DFT results

r²SCAN gives CaCuGa (space group Imm2) a volume of 19 Å³ per atom.